Task: estimate the optB86b-vdW result for a neutral vacant selenium site (site 1 of 3) in TiPtSe<sub>3</sub>Te [P3m1, trigonal] (supercell size: 24 atoms, reference: pure elements) (remark: doubtful: it includes the strain energy of another functional's geometry).
Answer: E<sub>f</sub> 2.59 eV

Q: What does r²SCAN give for a neutral vacant gallium site in TiNbGaC [P6<sub>3</sub>mc, hexagonal] (supercell size: 32 atoms, reference: pure elements)?
A: The E<sub>f</sub> is 2.93 eV.

Q: What does GGA-PBEsol give for a neutral Cr-on-Mn antisite in MnCr2Se4 [P-1] (28-atom cell, from the pure elements)?
A: The E<sub>f</sub> is 0.08 eV.

Q: What does r²SCAN give for neutral zinc on the magnesium site in ordered Mg<sub>0.4</sub>Zn<sub>0.6</sub>Te [I-4m2, tetragonal] (supercell size: 30 atoms, reference: pure elements)?
A: The E<sub>f</sub> is 0.96 eV.

Q: What does r²SCAN+SOC give for a neutral Si interstitial in Ca2Pd4Ge3Si [P-4m2] (30-atom cell, from the pure elements) (remark: doubtful: it includes the strain energy of another functional's geometry)?
A: The E<sub>f</sub> is 1.62 eV.

Q: What does SevenNet-l3i5 (machine-learned potential) give for neutral gold on the bismuth site (next to 6 Au and 1 Ge) in Au<sub>4</sub>GeBi<sub>2</sub> [P2<sub>1</sub>/m, monoclinic] (supercell size: 28 atoms, reference: pure elements)?
A: The E<sub>f</sub> is 0.39 eV.

Task: estimate the r²SCAN result for a neutral La vacancy (site 5 of 5) in La12In3Al [P4/mmm] (32-atom cell, from the pure elements).
Answer: E<sub>f</sub> 1.33 eV

Q: What does r²SCAN give for a neutral Ca vacancy in CaIr2SiGe [P4/nmm] (30-atom cell, from the pure elements)?
A: The E<sub>f</sub> is 3.50 eV.